Computed values

Calculations on Si–N bond cleavage in Si(NH2)2(OH)-NHSiH3 (a silicon nitride cluster model) by HF2⁻ with NH4⁺ in aqueous solution (associative route in 1 M pre-associated etchant with 3 extra explicit solvent waters) with LC-ωPBE-D3(BJ)/SMD//B3LYP-D4 (remark: this method missed its lab check; the change with temperature is unreliable; probably overstates the barrier, as another protonated group would leave first; ωB97M-V's Si-N barriers are far below those from measured etch rates) yield a log10 of the Eyring rate constant per bond (s⁻¹) at 80 °C and 1 M preassociated etchant of 6.4.
Calculations on the aqueous cleavage of the Si-O bond of Si(CH3)2(CH2OC(O)(C(CH3)(=CH2)))-OCH3 by OH⁻ (3 extra explicit H2O, [etchant] = 1 M, associative pathway) with r2SCAN-D4/SMD//B3LYP-D4 (remark: this method missed its lab check; the change with temperature is unreliable) yield a log10(k_Eyring/s⁻¹) per bond at 80 °C with 1 mol/L etchant of 3.6.
With PBE0-D3(BJ)/SMD//B3LYP-D4, we obtain for Ge-H bond breaking in GeF3-H (etch species: HF2⁻, solvent: water) (3 extra explicit H2O, [etchant] = 1 M, associative pathway) (remark: this method missed its lab check; the change with temperature is unreliable; ωB97M-V's barriers for Ge and SiGe are far above those from measured etch rates) a log10(k_Eyring/s⁻¹) per bond at 80 °C with 1 mol/L etchant of 4.4.
Calculations on the aqueous cleavage of the Si-O bond of Si(OCH3)2(CH2OC(O)(C(CH3)(=CH2)))-OCH3 by acid hydrolysis with H3O⁺ (3 extra explicit H2O, [etchant] = 1 M, associative pathway) with ωB97M-V/C-PCM//B3LYP-D4 (remark: this method missed its lab check; the change with temperature is unreliable; probably too high, as the hydronium must stay beside the bond) yield a log10(k_Eyring/s⁻¹) per bond at 80 °C with 1 mol/L etchant of 1.5 and a log10(k_Eyring/s⁻¹) per bond at 160 °C with 1 mol/L etchant of 1.7.
Calculations on the aqueous cleavage of the Ge-H bond of GeH(GeH3)2-H (a cluster model of germanium) by water (helped by NH3) (3 further explicit waters, etchant at 1 mol/L, direct path with no adduct) with PBE0-D3(BJ)/SMD//B3LYP-D4 (remark: this method missed its lab check; the change with temperature is unreliable; ωB97M-V's barriers for Ge and SiGe are far above those from measured etch rates) yield a log10(k_Eyring/s⁻¹) per bond at 80 °C with 1 mol/L etchant of -8.9.
With LC-ωPBE-D3(BJ)/SMD//B3LYP-D4, we obtain for the aqueous oxidation of the Si-Ge bond of SiH-Ge at a corner of a ten-atom cage cut from silicon and capped with H, as on a (111) face, with Si elsewhere (a cluster model of SiGe) by HO2⁻ (3 more waters included explicitly, 1 mol dm⁻³ etchant, oxidation proceeds stepwise) (remark: this method missed its lab check; the change with temperature is unreliable; ωB97M-V's barriers for Ge and SiGe are far above those from measured etch rates) a log10(k_Eyring/s⁻¹) per bond at 80 °C with 1 mol/L etchant of -3.1.
Calculations on the aqueous cleavage of the Si-O bond of Si(OH)3-OB(OH)2 (a cluster model of borosilicate glass) by HF (3 further explicit waters, etchant at 1 mol/L, associative path) with DLPNO-CCSD(T)/CBS//B3LYP-D4 plus ωB97M-V/SMD solvation (remark: this method missed its lab check; the change with temperature is unreliable) yield a log10(k_Eyring/s⁻¹) per bond at 80 °C with 1 mol/L etchant of 0.1.
Calculations on HF-mediated Si–N bond cleavage in the SiH(OH)2-NHSiH3 cluster model of SiN_x in water (3 extra explicit H2O, [etchant] = 1 M, associative pathway) with r2SCAN-D4/SMD//B3LYP-D4 (remark: this method missed its lab check; the change with temperature is unreliable; ωB97M-V's Si-N barriers are far below those from measured etch rates) yield a log10(k_Eyring/s⁻¹) per bond at 80 °C with 1 mol/L etchant of 4.7.